AlTh4Ge(321) slab (space group #97) by r2SCAN+rVV10 → surface energy per unit area 1.55 J/m2